Simulation summary

## columbite-type magnesium metavanadate in Pbcn, no. 60
HSE results
calculated Eg^dir: 3.61 eV